DFT results

According to r2SCAN meta-GGA, Pb3CdS4 (lead cadmium sulfide) in Pmmm ((001) biaxial strain, ε = +2%) has a longest Cd–X distance (X = first-shell neighbor) of 3.003 Å and a relative change in the (001) interplanar spacing of -1.512 %. At the rigid-ion Morse (force field) level, TiSiO4 in P2 ((100) biaxial strain, ε = -3%) shows an energy relative to the unstrained structure of 5.308 meV atom⁻¹ and a mean in-plane normal stress in the tension-positive convention of -1.915 GPa. At the GGA-PBE level, MnSe (manganese selenide) in I-4m2 ((110) biaxial strain, ε = -1%) shows a calculated VBM–CBM gap of 1.25 eV. When unstrained MnSe (NaCl type, Fm-3m) is measured, the band gap is 2.5 eV. At the GGA-PBEsol level, TaNbP2 (tantalum niobium phosphide) in Imm2 shows a formation energy per atom of -1.07 eV/atom.